Simulation summary

With r2SCAN+rVV10, we obtain for BaMnSe3 (space group C2/c) a bulk modulus B0 of 44 GPa.
With r²SCAN, we obtain for Ba2Pd6BSb (space group R-3m) a ⟨V_Bader⟩(Ba) of 25.0 Å³, a ⟨V_Bader⟩(Pd) of 20.6 Å³, a ⟨V_Bader⟩(B) of 6.9 Å³ and a ⟨V_Bader⟩(Sb) of 25.7 Å³.
Calculations on YbGa2Ge3 (space group Cmc21, orthorhombic) with r²SCAN yield an interband part of Im ε(ω) at a photon energy of 0.5 eV of 14, an interband part of Im ε(ω) at a photon energy of 0.75 eV of 11, an interband part of Im ε(ω) at a photon energy of 1 eV of 14, an interband part of Im ε(ω) at a photon energy of 1.25 eV of 12, an interband part of Im ε(ω) at a photon energy of 1.5 eV of 11 and an interband part of Im ε(ω) at a photon energy of 2 eV of 15.
With r2SCAN+rVV10, we obtain for C5H9N9 (space group P21/m, monoclinic) an average electron effective mass of 3.30 mₑ.
With r²SCAN, we obtain for Y2Ga3 (space group Fdd2, orthorhombic) an Y-4d N(EF) per eV per Y atom of 0.99, a Ga-4s N(EF) per eV per Ga atom of 0.034 and a Ga-4p N(EF) per eV per Ga atom of 0.29.
Calculations on Ba3CeRe2N8 (space group P-3m1) with r2SCAN shifted to the HSE06 gap yield a real part of the refractive index at 589 nm with the electric field perpendicular to c of 2.98 and a RI at 589 nm (along c) of 2.97.
Calculations on Y3ScP4 (space group P2/c, monoclinic) with r²SCAN yield a heat of formation of -1.80 eV atom⁻¹.
Calculations on K2CeI6 (space group R-3) with HSE06 yield a computed energy gap of 1.96 eV.